Computed values

an O vacancy near the interface of amorphous HfO2 on amorphous In3GaZn2O8, 1.7 Å into the amorphous In3GaZn2O8 from interface 1, at a site bonded to 1 Ga + 2 In + 1 Zn; TASK (remark: one site in one model; a nearby site is lower; a lower state of another sort isn't counted; a lower structure may be missing; the same calculation in HSE06 missed its lab check); E$_{t}$ − E$_{v}$ (+2/0), a-In$_{3}$GaZn$_{2}$O$_{8}$: 1.06 eV
missing O atom with H added, near the boundary of amorphous Al$_{2}$O$_{3}$ on amorphous In$_{3}$GaZn$_{2}$O$_{8}$, 0.6 Å into the a-In$_{3}$GaZn$_{2}$O$_{8}$ from interface 2; r2SCAN (remark: one site in one model; the glass itself may hold the carrier; the passivant doesn't stay bonded at the defect; the same calculation in HSE06 missed its lab check); E$_{t}$ − E$_{v}$ (+3/+1), a-In$_{3}$GaZn$_{2}$O$_{8}$: 1.18 eV